| Formula | Space group | Case | Functional | Result |
|---|---|---|---|---|
| W3MoSe2Te6 | P3m1 | +1.2% uniaxial strain along [1-100] | DFT-HSE06 | theoretical lowest direct band-gap energy E<sub>dir</sub> 0.531 eV |
| cubic Sr₃AsBr₃ | Pm3̄m, cubic | - | DFT-HSE06 | theoretical lowest direct band-gap energy E<sub>dir</sub> 2.299 eV; reciprocal of the direction-averaged inverse hole effective mass 0.400 m_0 |
| Pb<sub>3</sub>Cd<sub>2</sub>S<sub>3</sub>Te<sub>2</sub> | R3m | - | DFT-HSE06 | theoretical lowest direct band-gap energy E<sub>dir</sub> 1.380 eV |
| Ga4Al3NAs6 | R3m | - | DFT-HSE06 | theoretical lowest direct band-gap energy E<sub>dir</sub> 0.339 eV; reciprocal of the direction-averaged inverse hole effective mass 0.200 m_0 |